Formula, System, Theory, Remark, Dissociation energy at 0 K [eV]
gas-phase dissociation BCl3(py)⁻ → BCl2(py) + Cl⁻, py: pyridine, ωB97M-V//ωB97X-D3(BJ), not checked against measurements, 1.50
gas-phase dissociation Si(nPr)F2⁺ → SiF2⁺ + nPr, -, ωB97M-V//ωB97X-D3(BJ), not checked against measurements, 5.24
dissociation of rearranged CoFCl2⁺ into CoCl2⁺ and F in the gas phase, -, ωB97M-V//ωB97X-D3(BJ), not checked against measurements, 2.75
unimolecular decomposition of the free LuOF cation to F + LuO⁺, -, ωB97M-V//ωB97X-D3(BJ), not checked against measurements, 4.14
the gas-phase dissociation SnCl2(NH2)⁻ → SnCl2 + NH2⁻, -, ωB97M-V//ωB97X-D3(BJ), not checked against measurements, 4.00
gas-phase dissociation PEt3⁺ → PEt2 + C2H5⁺, -, ωB97M-V//ωB97X-D3(BJ), not checked against measurements, 3.50
unimolecular decomposition of the free MoOF4 cation to O + MoF4⁺, -, ωB97M-V//ωB97X-D3(BJ), "not checked against measurements; unsure, as CCSD(T) disagrees", 1.88
the gas-phase dissociation TaCl⁻ → Ta⁻ + Cl, -, ωB97M-V//ωB97X-D3(BJ), "not checked against measurements; includes a large, rough spin-orbit shift; an atom's spin-orbit lowering may be too small", 5.63
gas-phase dissociation GaMe2⁺ → GaMe⁺ + CH3, -, ωB97M-V//ωB97X-D3(BJ), not checked against measurements, 3.30
loss of F⁺ from gas-phase AlF(OH)⁺ leaving neutral Al(OH), -, ωB97M-V//ωB97X-D3(BJ), not checked against measurements, 14.02
gas-phase dissociation ZnMe2⁺ → ZnMe + CH3⁺, -, ωB97M-V//ωB97X-D3(BJ), not checked against measurements, 3.88
loss of Br⁻ from gaseous FeBr2(CO)2⁻ to give FeBr(CO)2, -, ωB97M-V//ωB97X-D3(BJ), not checked against measurements; a ground state's spin is unsure, 2.10